Calculated properties

crystal  space group  case  functional  remark  result
trigonal HfTi2N3  P-3m1  (11-20)-plane biaxial strain: +1.6%  r2SCAN+rVV10  -  N(E) within ~0.2 eV of EF 0.357 states/eV per atom
tetragonal Fe2Co3Au3  P-4m2  with the lattice vectors of Fe2Co3Cu3  PBEsol  doubtful: the k-mesh, or the interpolation on it, may be too coarse  N(E) within ~0.2 eV of EF 0.767 states/eV per atom; spin polarization P close to the Fermi level -63.81 %
trigonal NbMoSe3Te  P3m1  -  MS2  -  N(E) within ~0.2 eV of EF 0.570 states/eV per atom
Ag3Cu3Sn2  Pm  +3% biaxial strain in the (001) plane, other dimensions held  PBEsol  -  N(E) within ~0.2 eV of EF 0.298 states/eV per atom; direction-averaged in-plane stress σip (positive for tension) 5.997 GPa
tetragonal AgCuAl  I4mm  at a pressure of 16 GPa  r²SCAN  -  N(E) within ~0.2 eV of EF 0.196 states/eV per atom; average Fermi velocity 11.64 10⁵ m/s
rhombohedral Ti2Zr3Al  R32  -  PBE  -  N(E) within ~0.2 eV of EF 1.098 states/eV per atom
cubic Zr3Cu  Pm-3m  -  MS2  -  N(E) within ~0.2 eV of EF 1.264 states/eV per atom; average Fermi velocity 2.754 10⁵ m/s
rhombohedral VAlO3  R32  -  AM05  doubtful: the average over energy may be far from the value at the Fermi level itself, and can even change the other way  N(E) within ~0.2 eV of EF 0.490 states/eV per atom